crystal; space group; case; theory; volume [Å³/atom]
Ga2LiMnNi4; Pmmm; -; r²SCAN; 12
Ga2N4ZnZr; Pmn2_1; treated as non-magnetic; r²SCAN; 12
MgO5Ru2; Imm2; -; r²SCAN; 11
B8Ni8Sr3; P-1; -; r²SCAN; 14
MgNb2Ti; P4/nmm; -; r²SCAN; 19
InNbSn; Fdd2; -; r²SCAN; 21
MoO3Sc; P-1; -; r²SCAN; 12
Ga2SiTe5; Cmc21; -; r²SCAN+rVV10; 31